Simulation summary

Q: What does r2SCAN meta-GGA give for ScMn4Al8 (I4/mmm)?
A: The bulk modulus is 99 GPa.